Computed values

compound & system & theory & remark & imaginary vibrational frequency of F in the fixed host (lowest of three modes) [cm⁻¹] & imaginary vibrational frequency of F in the fixed host (middle of three modes) [cm⁻¹] & largest of the three fluorine vibration frequencies in the rigid-lattice approximation [cm⁻¹] \\
\hline
F_ad on RuAl(100) (Al termination) & adsorbate density 5.6 F nm⁻² (4/cell), lowest-energy position of the weakest-bound atom, remaining adsorbates on the surface & rev-vdW-DF2 & has an imaginary mode, so a lower structure may lie near & 111 & 91 & 571 \\